{"compound": "wurtzite AlN", "space_group": "P63mc", "system": "B on Al's site next to Y on Al's site, charge +1, spin 1/2, about Cs symmetry, nucleus: B with 3 N at 1.46 to 1.53 Å, part of the defect, 2.82 Å from the atom with the most spin", "method": "r²SCAN on HSE06 geometries", "¹¹B quadrupolar coupling constant C_Q [MHz]": 3.54, "Voronoi spin population of the atom [electrons]": -0.002}
{"compound": "beta-trisilicon tetranitride", "system": "oxygen in an interstitial position paired with oxygen in an interstitial position, total magnetic moment 0 μB for q = 0 and 1 μB for q = -1, metastable configuration at q = 0", "method": "r²SCAN + one-dimensional multiphonon theory with HSE06 coupling", "remark": "from an extrapolated curve; near or past the s-wave limit, so it only shows fast capture; such values missed their lab check badly, and real capture can be far faster", "hole capture cross-section σ_p at 300 K via direct multiphonon emission, defect charge q = -1 before capture [cm²]": 5e-14}
{"compound": "Fe_2 cluster on the clean GaAs(110) surface", "system": "no chemical reaction with the support", "method": "HSE06+D3(BJ)//r²SCAN+rVV10", "remark": "the same calculation in r2SCAN+rVV10 missed its lab check; an atom lies within the surface; rests on an intact structure that is metastable against reacting with the surface; the flat form isn't level", "energy of the heaped or upright form relative to the flat-lying form [eV]": -0.37}
{"compound": "a Si dangling bond (backed by three O) near the interface of SiO2 on Si0.75Ge0.25(001) strained to Si", "system": "3.6 Å into the amorphous SiO2 from interface 2, total charge 0, reaction: Si• + H2S → Si-SH + H", "method": "LC-ωPBE", "remark": "one path at one site in one model; not checked against measurements", "E_IS relative to neutral DB + H₂S(g) [eV]": 0.14, "transition-state energy relative to the isolated neutral dangling bond and gas-phase H₂S [eV]": 0.41, "final-state energy relative to the isolated neutral dangling bond and gas-phase H₂S [eV]": 0.16}
{"compound": "SiO₂(101) (α-cristobalite, 4.9 single silanols/nm²)", "system": "band of the O-H stretch of weakly hydrogen-bonded OH bonded to Si (one mode per cell) at the reacting site after the step Hf-O-H* + SiMe3(NMe2) → Hf-O-SiMe3* + HNMe2 (earlier: HfCl4 binds at O-H and loses Cl as HCl, then H2O replaces the grafted group's Cl with OH, releasing HCl (three times)), A_cell = 1.6 nm²", "method": "r²SCAN+rVV10", "remark": "the product may have lower forms", "average bond length for the stretching mode [Å]": 0.965, "Cartesian interatomic force constant along the bond [eV/Å²]": 48.2, "H···C hydrogen bond distance [Å]": 2.54}
{"compound": "amorphous Ga-Zn oxide (Ga:Zn = 2:1)", "system": "O atom (bonded to 2 Ga and 1 Zn; 3.94 Å from the defect) at interstitial H (charge +1; as a hydroxyl; nearest metals Ga at 2.4 Å, Zn at 2.5 Å, Ga at 2.6 Å, Ga at 3.0 Å and Ga at 3.1 Å)", "method": "LAK on r²SCAN geometries", "remark": "such values missed their lab check; a learned potential made the glass", "C_Q(¹⁷O) [MHz]": 4.61}
{"compound": "CH₃CH(CH₂)CH₃ detachment step on Al–Ru-terminated RuAl(110) (Al(CH₃CH(CH₂)CH₃)2(acac)* → Al(CH₃CH(CH₂)CH₃)(acac)* + CH₃CH(CH₂)CH₃*)", "system": "acac: acetylacetonate", "method": "RPBE//rev-vdW-DF2", "remark": "the reactant is unbound in this method, so this means little", "E_TS − E_IS, with the adsorbed reactant as initial state [eV]": 0.57}
{"compound": "clean Ru(0001)", "system": "band of the Ru-C stretch of CH2 bonded to C and Ru (mixed with the skeletal bend at CH bonded to two C, Pt and Ru; one mode per cell) at the reacting site after the step Pt(MeCp)Me3 → C9H15Pt* + H* (Pt(MeCp)Me3 dissociates at a C-H bond of the ring's methyl), A_cell = 1.0 nm²", "method": "rev-vdW-DF2", "remark": "such values missed their lab check in r2SCAN+rVV10; the product may have lower forms", "harmonic wavenumber [1/cm]": 458}
{"compound": "HfSiO4", "space_group": "I41/amd", "system": "N on O's site next to Ti on Hf's site, charge +1", "method": "r2SCAN", "remark": "such values missed their lab check", "O 1s E_B(defective) − E_B(pristine) in the initial-state picture for an atom 1.4 Å from the defect centre [eV]": 2.98, "O 1s E_B(defective) − E_B(pristine) in the initial-state picture for an atom 2.0 Å from the defect centre [eV]": 0.31, "initial-state ΔE_B(O 1s), defective minus perfect crystal, for a single atom 2.2 Å from the defect centre (lower signed value of 2 site types there) [eV]": -0.05, "O 1s BE(defective) − BE(pristine), initial state only, single atom, higher-valued of 2 kinds of site at 2.2 Å from the defect centre [eV]": 0.77, "Si 2p E_B(defective) − E_B(pristine) in the initial-state picture for an atom 2.3 Å from the defect centre [eV]": 0.20, "O 1s E_B(defective) − E_B(pristine) in the initial-state picture for an atom 2.8 Å from the defect centre [eV]": 0.40}
{"compound": "single B atom adsorbed on monolayer 1T-ZrS₂", "method": "transition-state theory on PBEsol with r²SCAN+rVV10's prefactor", "remark": "the same calculation in r2SCAN+rVV10 missed its lab check on barriers", "site-to-site jump frequency per path along the easiest direction at 25 °C [s⁻¹]": 0.019, "site-to-site jump frequency per path along the easiest direction at 100 °C [s⁻¹]": 17, "site-to-site jump frequency per path along the easiest direction at 250 °C [s⁻¹]": 41000, "site-to-site jump frequency per path along the easiest direction at 400 °C [s⁻¹]": 3.1e+06}
{"compound": "amorphous In-Zn-O with In:Zn = 1:2", "system": "O atom (bonded to 4 Zn; 3.05 Å from the defect) at interstitial H (charge -1; as a hydroxyl; nearest metals Zn at 2.2 Å, Zn at 2.4 Å, Zn at 2.5 Å, Zn at 2.5 Å and Zn at 2.6 Å)", "method": "r2SCAN", "remark": "such values missed their lab check; a learned potential made the glass; it may ionize in a larger cell; metals trap two of the electrons, and in HSE06 such forms are almost never as stable as charge +1; includes a lasting rearrangement of the glass", "C_Q(¹⁷O) [MHz]": 2.12, "electric-field-gradient (EFG) asymmetry η": 0.52}
{"compound": "amorphous 3:2:1 indium-gallium-zinc oxide", "system": "O atom (bonded to 1 In, 1 Ga and 2 Zn; 3.49 Å from the defect) at an O vacancy (charge +2; the missing O was bonded to 1 In, 2 Ga and 1 Zn; nearest metals Zn at 2.4 Å, Ga at 2.5 Å, In at 2.8 Å, Ga at 2.9 Å and Ga at 3.5 Å)", "method": "LAK on r²SCAN geometries", "remark": "such values missed their lab check; a learned potential made the glass", "C_Q(¹⁷O) [MHz]": -1.77}
{"compound": "thermal ALD of NiSi on Ni/Si-terminated NiSi(010) (axes b < a < c) from Ni(EtCp)2, then SiHCl3, then H2", "system": "doses: 10 Pa for 2 s then 100 Pa for 10 s then 100 Pa for 10 s, with 5 s purges", "method": "a mean-field microkinetic model on optB88-vdW//rev-vdW-DF2 (worse than guessing on published processes)", "remark": "this model missed its lab check; growth from the precursor alone may be false; the model has no sink for the precursor's carbon, so any that stays limits growth; some by-products' volatility is assumed; saturation is unsure, as dense layers rebuild the surface; no growth of NiSi; that may be false, as this functional puts deposition too far uphill", "net growth per cycle (GPC) of Ni at 100 °C [atoms/nm²]": 0.035, "net growth per cycle (GPC) of Si at 100 °C [atoms/nm²]": 0.017}
{"compound": "rhombohedral aluminium trifluoride", "system": "niobium-for-aluminum substitution", "method": "HSE06", "FWHM at 300 K of the luminescence from hole capture by a centre of charge 0 [eV]": 0.84}
{"compound": "the reaction SiH3CH3* → CH3* + SiH3* on Si-terminated C54-TiSi2(111) precovered with 10.3 Cl per nm²", "system": "1.36 nm² cell", "method": "harmonic transition-state theory on rev-vdW-DF2", "remark": "this method missed its lab check on clean surfaces' barriers; the surface itself rearranges; the layer rearranges into a lower form than its reference; the layer has a lower arrangement that the search missed; the barrier may be too high, as the path starts above the reactants' lowest state; counts from the reactant's rearranged layer; the top may be too high, as its layer is in a higher form than the reactant's; may include a further rebuilding of the surface", "log10 of the forward rate constant in s⁻¹ at 200 °C": -18.4, "log10 of the forward rate constant in s⁻¹ at 300 °C": -13.4, "log10 of the forward rate constant in s⁻¹ at 400 °C": -9.9}
{"compound": "CH₃OH* → CH₃O* + H* on Mo(110) precovered with 2.9 (CH₃)₃CN/nm²", "system": "lateral cell area: 1.75 nm²", "method": "RPBE//rev-vdW-DF2", "remark": "not checked against measurements", "ΔE of reaction with adsorbates at infinite separation [eV]": -1.31}